## triclinic C<sub>8</sub>H<sub>8</sub>O<sub>3</sub> in P-1
r2SCAN+rVV10 shifted to the HSE06 gap results
E<sub>onset</sub> (direct absorption, α = 1/μm): 3.71 eV
computed absorption edge offset above E<sub>g</sub>: 0.09 eV
E<sub>onset</sub> (direct absorption, α = 10/μm): 3.92 eV
direct absorption coefficient at 589 nm: 0.00 per μm
η<sub>max</sub> of an ideal 0.5 μm thick solar cell (direct transitions only): 0.5 %

## tetragonal InCuCl<sub>4</sub> in I-4
r2SCAN+rVV10 shifted to the HSE06 gap results
E<sub>onset</sub> (direct absorption, α = 1/μm): 2.93 eV
computed absorption edge offset above E<sub>g</sub>: 0.04 eV
E<sub>onset</sub> (direct absorption, α = 10/μm): 3.77 eV
direct absorption coefficient at 589 nm: 0.00 per μm
η<sub>max</sub> of an ideal 0.5 μm thick solar cell (direct transitions only): 5.2 %

## monoclinic SnCa<sub>3</sub>Si<sub>2</sub>O<sub>9</sub> in P2<sub>1</sub>/c
r2SCAN shifted to the HSE06 gap results
E<sub>onset</sub> (direct absorption, α = 1/μm): 5.68 eV
computed absorption edge offset above E<sub>g</sub>: 0.21 eV
E<sub>onset</sub> (direct absorption, α = 10/μm): 6.41 eV
direct absorption coefficient at 589 nm: 0.00 per μm
η<sub>max</sub> of an ideal 0.5 μm thick solar cell (direct transitions only): 0.0 %

## ScGaO3 in P63/mmc
r2SCAN shifted to the HSE06 gap results
E<sub>onset</sub> (direct absorption, α = 1/μm): 4.91 eV
computed absorption edge offset above E<sub>g</sub>: 0.20 eV
E<sub>onset</sub> (direct absorption, α = 10/μm): 6.16 eV
direct absorption coefficient at 589 nm: 0.00 per μm
η<sub>max</sub> of an ideal 0.5 μm thick solar cell (direct transitions only): 0.0 %

## monoclinic C<sub>12</sub>H<sub>11</sub>NO<sub>3</sub>S<sub>2</sub> in P2<sub>1</sub>
r2SCAN+rVV10 shifted to the HSE06 gap results
E<sub>onset</sub> (direct absorption, α = 1/μm): 3.98 eV
computed absorption edge offset above E<sub>g</sub>: 0.00 eV
E<sub>onset</sub> (direct absorption, α = 10/μm): 3.98 eV
direct absorption coefficient at 589 nm: 0.00 per μm
η<sub>max</sub> of an ideal 0.5 μm thick solar cell (direct transitions only): 0.0 %

## rhombohedral HgSrO<sub>2</sub> in R-3m
r2SCAN shifted to the HSE06 gap results
E<sub>onset</sub> (direct absorption, α = 1/μm): 4.38 eV
computed absorption edge offset above E<sub>g</sub>: 0.40 eV
E<sub>onset</sub> (direct absorption, α = 10/μm): 4.57 eV
direct absorption coefficient at 589 nm: 0.00 per μm
η<sub>max</sub> of an ideal 0.5 μm thick solar cell (direct transitions only): 0.0 %

## rhombohedral AmRbFr<sub>2</sub>F<sub>6</sub> in R-3m
r2SCAN shifted to the HSE06 gap results
E<sub>onset</sub> (direct absorption, α = 1/μm): 3.76 eV
computed absorption edge offset above E<sub>g</sub>: 0.04 eV
E<sub>onset</sub> (direct absorption, α = 10/μm): 7.69 eV
direct absorption coefficient at 589 nm: 0.00 per μm
η<sub>max</sub> of an ideal 0.5 μm thick solar cell (direct transitions only): 0.1 %

## C8H22MnSi2 in P-1
r2SCAN+rVV10 shifted to the HSE06 gap results
E<sub>onset</sub> (direct absorption, α = 1/μm): 4.68 eV
computed absorption edge offset above E<sub>g</sub>: 0.02 eV
E<sub>onset</sub> (direct absorption, α = 10/μm): 4.69 eV
direct absorption coefficient at 589 nm: 0.00 per μm
η<sub>max</sub> of an ideal 0.5 μm thick solar cell (direct transitions only): 0.0 %